Compound, System, Functional, Remark, Result
"HCOOH* → CHOH* + O* on Ir(111) with 2.5 nm⁻² of preadsorbed N,N'-dimethylacetamidinate", "1.61 nm² cell, Me-amd: N,N'-dimethylacetamidinate", harmonic transition-state theory on rev-vdW-DF2, this method missed its lab check on clean surfaces' barriers; any barrier to entering the layer is left out, "log10 of the reaction probability per collision from the gas (300 °C, if the layer doesn't block it) -5.8"
the reaction NbF5* → NbF4* + F* on Si-terminated NbSi2(10-12) precovered with 13.7 Si per nm², 1.53 nm² cell, harmonic transition-state theory on RPBE//rev-vdW-DF2, "the layer has a lower arrangement that the search missed; may be too fast, as any rise to the separated fragments isn't counted", log10 of the reaction probability per collision from the gas (300 °C) -2.3
dissociation of adsorbed RuCl₂(CO)₃ into RuCl(CO)₃* and Cl* on the Ru/Si-terminated (110) surface of CsCl-type RuSi at an I precoverage of 4.1 nm⁻², lateral cell area: 0.97 nm², harmonic transition-state theory on rev-vdW-DF2, "this method missed its lab check on clean surfaces' barriers; any barrier to entering the layer is left out; may be too fast, as any rise to the separated fragments isn't counted", "log10 of the reaction probability per collision from the gas (300 °C, if the layer doesn't block it) 0.0"
reaction AlH3(N(CH3)3)* → AlH3* + N(CH3)3* on Al-terminated Al3Ti(110) precovered with 17.9 Ti per nm², lateral cell area: 1.4 nm², harmonic transition-state theory on optB88-vdW//rev-vdW-DF2, "the same calculation in rev-vdW-DF2 missed its lab check on clean surfaces' barriers; the surface itself rearranges; the program warned about an electronic state; may be too fast, as any rise to the separated fragments isn't counted; further bonds break past the saddle", log10 of the reaction probability per collision from the gas (300 °C) 0.0
reaction Si₃H₈* → SiH₃SiH₂SiH₂* + H* on Si-terminated CoSi₂(111) precovered with 0.7 iPr-dad per nm², "1.49 nm² cell, iPr-dad: 1,4-diisopropyl-1,4-diazabutadiene", harmonic transition-state theory on RPBE//rev-vdW-DF2, -, "log10 of the reaction probability per collision from the gas (300 °C, if the layer doesn't block it) -12.0"
the reaction Rh(CH2CHCH2)(CO)2* → Rh(CH2CCH2)(CO)2* + H* on Si-terminated MnP-type RhSi(011) (axes b < a < c) precovered with 7.6 CH3 per nm², 1.58 nm² cell, harmonic transition-state theory on optB88-vdW//rev-vdW-DF2, "the same calculation in rev-vdW-DF2 missed its lab check on clean surfaces' barriers; the barrier may be far too high, as the path may not begin at the reactant's lowest pose; the layer rearranges into a higher form than its reference, and a lower one may exist; the search may have missed a lower arrangement of the layer; the barrier may be too low, as DFT didn't follow the whole path; may be too fast, as any rise to the separated fragments isn't counted", "log10 of the reaction probability per collision from the gas (300 °C, if the layer doesn't block it) -18.2"
SiH₂I₂* scission to SiH₂I* + I* on Si-terminated TaSi₂ (101̄2) precovered by 6.5 I nm⁻², lateral cell area: 1.53 nm², harmonic transition-state theory on RPBE//rev-vdW-DF2, "the barrier may be far too high, as the path may not begin at the reactant's lowest pose; the layer rearranges into a higher form than its reference, and a lower one may exist; the search may have missed a lower arrangement of the layer; any barrier to entering the layer is left out", "log10 of the reaction probability per collision from the gas (300 °C, if the layer doesn't block it) -37.2"
reaction Ru(CH3)Cp(CO)2* → Ru(CH2)Cp(CO)2* + H* on Ru(0001) precovered with 7.5 CO per nm², lateral cell area: 1.59 nm², harmonic transition-state theory on RPBE//rev-vdW-DF2, "may be too fast, as any rise to the separated fragments isn't counted", "log10 of the reaction probability per collision from the gas (300 °C, if the layer doesn't block it) -23.3"
reaction Cu(P(CH3)3)(acac)* → Cu(CH3C(O)CHC(CH2)O)(P(CH3)3)* + H* on Al-terminated θ-CuAl2(001) precovered with 21.9 Cu per nm², "1.83 nm² cell, acac: acetylacetonate", harmonic transition-state theory on r²SCAN+rVV10//rev-vdW-DF2, "the same calculation in rev-vdW-DF2 missed its lab check on clean surfaces' barriers; the surface itself rearranges; counts from the reactant's rearranged layer; the top may be too high, as its layer is in a higher form than the reactant's; the layer is metastable; may be too fast, as any rise to the separated fragments isn't counted", log10 of the reaction probability per collision from the gas (300 °C) 0.0
surface reaction MoBr₄(ad) → MoBr₃(ad) + Br(ad) on the Si termination of tetragonal MoSi₂(112) in the presence of preadsorbed Si (16.9 atoms per nm²), lateral cell area: 1.24 nm², harmonic transition-state theory on optB88-vdW//rev-vdW-DF2, "the same calculation in rev-vdW-DF2 missed its lab check on clean surfaces' barriers; the layer has a lower arrangement that the search missed; the saddle has no imaginary mode on a rigid slab; the surface itself rearranges; counts from the reactant's rearranged layer; may be too fast, as any rise to the separated fragments isn't counted", log10 of the reaction probability per collision from the gas (300 °C) 0.0
the reaction Rh(CH2CHCHCH2)(Cp)* → Rh(CH2CHCCH2)(Cp)* + H* on Rh(111) precovered with 5.7 NH per nm², 1.57 nm² cell, harmonic transition-state theory on rev-vdW-DF2, "this method missed its lab check on clean surfaces' barriers; may be too fast, as any rise to the separated fragments isn't counted", "log10 of the reaction probability per collision from the gas (300 °C, if the layer doesn't block it) -6.3"
reaction Sc(acac)3* → Sc(CH3C(O)CHC(CH2)O)(acac)2* + H* on Al/Sc-terminated Al3Sc(111) precovered with 3.4 C2H5 per nm², "2.03 nm² cell, acac: acetylacetonate", harmonic transition-state theory on optB88-vdW//rev-vdW-DF2, "the same calculation in rev-vdW-DF2 missed its lab check on clean surfaces' barriers; any barrier to entering the layer is left out; may be too fast, as any rise to the separated fragments isn't counted", "log10 of the reaction probability per collision from the gas (300 °C, if the layer doesn't block it) -1.0"
the reaction TaF5* → TaF4* + F* on Al-terminated Al3Ta(110) precovered with 17.9 Ta per nm², 1.4 nm² cell, harmonic transition-state theory on r²SCAN+rVV10//rev-vdW-DF2, "the same calculation in rev-vdW-DF2 missed its lab check on clean surfaces' barriers; may be too fast, as any rise to the separated fragments isn't counted", log10 of the reaction probability per collision from the gas (300 °C) 0.0
the reaction NiCp(NO)* → Ni(cyclo[CCHCHCHCH])(NO)* + H* on Ni-terminated δ-Ni2Si(100) (axes b < a < c) precovered with 3.8 Cl per nm², 1.05 nm² cell, harmonic transition-state theory on r²SCAN+rVV10//rev-vdW-DF2, "the same calculation in rev-vdW-DF2 missed its lab check on clean surfaces' barriers; the layer rearranges into a higher form than its reference, and a lower one may exist; no saddle was found on the path; may be too fast, as any rise to the separated fragments isn't counted", "log10 of the reaction probability per collision from the gas (300 °C, if the layer doesn't block it) 0.0"
the reaction H2O* → OH* + H* on Mo(110) precovered with 4.5 N(CH3)2 per nm², 1.12 nm² cell, harmonic transition-state theory on RPBE//rev-vdW-DF2, "the layer rearranges into a higher form than its reference, and a lower one may exist; any barrier to entering the layer is left out", "log10 of the reaction probability per collision from the gas (300 °C, if the layer doesn't block it) -8.7"
the reaction MoOCl4* → MoOCl3* + Cl* on Si-terminated Mo3Si(110) precovered with 14.8 O per nm², 1.35 nm² cell, harmonic transition-state theory on r²SCAN+rVV10//rev-vdW-DF2, "the same calculation in rev-vdW-DF2 missed its lab check on clean surfaces' barriers; the layer has a lower arrangement that the search missed; the surface itself rearranges; the layer rearranges into a higher form than its reference, and a lower one may exist; any barrier to entering the layer is left out; may be too fast, as any rise to the separated fragments isn't counted", "log10 of the reaction probability per collision from the gas (300 °C, if the layer doesn't block it) -0.1"
reaction Ni(CH2CHCH2)(Cp)* → Ni(CH2CHCH2)* + (Cp)* on Ni/Si-terminated NiSi(111) precovered with 2.6 H per nm², lateral cell area: 1.16 nm², harmonic transition-state theory on r²SCAN+rVV10//rev-vdW-DF2, "the same calculation in rev-vdW-DF2 missed its lab check on clean surfaces' barriers; the barrier may be too high, as the path starts above the reactants' lowest state; the layer rearranges into a higher form than its reference, and a lower one may exist; DFT didn't follow the whole path; may be too fast, as any rise to the separated fragments isn't counted", "log10 of the reaction probability per collision from the gas (300 °C, if the layer doesn't block it) 0.0"
reaction CoCp2* → Co(Cp)* + (Cp)* on Co/Si-terminated CoSi(100) precovered with 6.4 Cl per nm², lateral cell area: 1.56 nm², harmonic transition-state theory on RPBE//rev-vdW-DF2, "any barrier to entering the layer is left out; DFT didn't follow the whole path; may be too fast, as any rise to the separated fragments isn't counted", "log10 of the reaction probability per collision from the gas (300 °C, if the layer doesn't block it) -23.5"
the reaction Al(CH3)2Cl* → Al(CH3)Cl* + CH3* on Al-terminated RuAl(100) precovered with 3.1 (Cp) per nm², 1.61 nm² cell, harmonic transition-state theory on r²SCAN+rVV10//rev-vdW-DF2, "the same calculation in rev-vdW-DF2 missed its lab check on clean surfaces' barriers; the saddle has no imaginary mode on a rigid slab; any barrier to entering the layer is left out; may be too fast, as any rise to the separated fragments isn't counted", "log10 of the reaction probability per collision from the gas (300 °C, if the layer doesn't block it) -11.4"
decomposition of AlH(CH₃)₂* to AlH(CH₃)* + CH₃* on the (110) face of IrAl terminated by both aluminum and iridium and carrying 3.9 Al adatoms per square nanometer, lateral cell area: 1.02 nm², harmonic transition-state theory on rev-vdW-DF2, this method missed its lab check on clean surfaces' barriers; the saddle is mainly another motion than the bond's breaking, log10 of the reaction probability per collision from the gas (300 °C) 0.0
decomposition of surface-bound CH₃CHCH₂ to surface-bound CH₂CHCH₂ and H on Si-terminated PtSi(011) (b < a < c) bearing an Si precoverage of 15.8 per nm², lateral cell area: 1.58 nm², harmonic transition-state theory on optB88-vdW//rev-vdW-DF2, "the same calculation in rev-vdW-DF2 missed its lab check on clean surfaces' barriers; the barrier may be too high, as the path starts above the reactants' lowest state; the surface itself rearranges; the search may have missed a lower arrangement of the layer", log10 of the reaction probability per collision from the gas (300 °C) -3.5
"surface reaction Al(CH₃)₂Cl* → Al(CH₃)₂* + Cl* on NiAl (110), Al/Ni-terminated, carrying 7.5 Cl per nm² beforehand", lateral cell area: 0.94 nm², harmonic transition-state theory on optB88-vdW//rev-vdW-DF2, "the same calculation in rev-vdW-DF2 missed its lab check on clean surfaces' barriers; no saddle was found on the path; may be too fast, as any rise to the separated fragments isn't counted", "log10 of the reaction probability per collision from the gas (300 °C, if the layer doesn't block it) -11.3"
"elementary step AlCl₃* → AlCl₂* + Cl* on CoAl(110) (Al/Co termination, CO precoverage 6.6 nm⁻²)", lateral cell area: 0.91 nm², harmonic transition-state theory on optB88-vdW//rev-vdW-DF2, "the same calculation in rev-vdW-DF2 missed its lab check on clean surfaces' barriers; the saddle has no imaginary mode on a rigid slab; the layer rearranges into a higher form than its reference, and a lower one may exist; may be too fast, as any rise to the separated fragments isn't counted", "log10 of the reaction probability per collision from the gas (300 °C, if the layer doesn't block it) -2.7"
the reaction Ti(CH3)Cl3* → Ti(CH3)Cl2* + Cl* on Al-terminated γ-TiAl(110) precovered with 17.5 Al per nm², 1.37 nm² cell, harmonic transition-state theory on RPBE//rev-vdW-DF2, "DFT didn't follow the whole path; may be too fast, as any rise to the separated fragments isn't counted", log10 of the reaction probability per collision from the gas (300 °C) -7.0